- Ni2AuZn in P4/mmm: HISS (remark: doubtful: the cell isn't fully relaxed) DOS near EF (about ±0.4 eV) 0.236 states/eV per atom, near-EF spin polarization -5.66 %, G_VRH 29.00 GPa, Young's modulus (Voigt–Reuss–Hill average) 81.09 GPa, elastic modulus C11 164.5 GPa, elastic modulus C12 157.6 GPa
- LaRu2GeSi in I4mm, (100) surface, 6.3 Å film: HSE12 workfunction 4.12 eV
- As1 Ga8 N2 P3 Sb2 in #5: HSE06 hybrid DFT volume 19.5 Å³ per atom
- Hf1 In1 Mg2 in #123, V(Mg) (q = 0) defect, 32-atom supercell, referenced to the pure elements: r2SCAN+D3(BJ) (remark: doubtful: it includes the strain energy of another functional's geometry) defect formation energy 1.75 eV
- damiaoite (PtIn2): HSE06 hybrid DFT (remark: doubtful: it includes the strain energy of another functional's geometry) heat of formation -0.63 eV per atom
- Rh4 Ru1 V3 in #38, Vac(Ru) (q = 0) defect, 32-site supercell: r2SCAN+rVV10 DOS near EF (about ±0.4 eV) 0.857 states/eV per atom, near-EF spin polarization 9.47 %, total magnetic moment per cell 8.995 μB, maximum atom-resolved spin moment 1.094 μB
- Ag1 Ni5 Se8 in #119, Ag(Ni) (q = 0) defect (6-fold site), 28-site supercell: DFT-LDA DOS near EF (about ±0.4 eV) 0.679 states/eV per atom
- Au1 La1 S2 in #51, (001) slab, t_film = 17.3 Å: GGA-PBEsol surface energy per unit area 0.30 J m-2
- Ni3P in Cmcm: PBEsol+DMFT largest paramagnetic-state d-shell local moment at long times 0.040 μB, highest instantaneous on-site magnetic moment of the d electrons 0.993 μB, quasiparticle mass renormalisation 1.336
- Ge3 Sn1 in #166, Al(Ge) defect (site 3 of 3), Al doping level: 4.17%: GGA-PBEsol DOS near EF (about ±0.4 eV) 0.132 states/eV per atom
- Cu3 Ge2 Sr1 in #12: GGA-PBEsol DOS near EF (about ±0.4 eV) 0.402 states/eV per atom, G_VRH 36.75 GPa, Young's modulus (Voigt–Reuss–Hill average) 95.67 GPa, ν (Hill average) 0.302, polycrystalline longitudinal sound velocity 4.362 km s⁻¹, polycrystalline transverse sound velocity 2.324 km s⁻¹
- SrSnS2 in Cm, Ba substituting for Sr, 12.5% Ba: B1WC calculated maximum bandgap in the neighbourhood of the Fermi energy 1.124 eV, calculated E_gap (HOMO-LUMO) 1.124 eV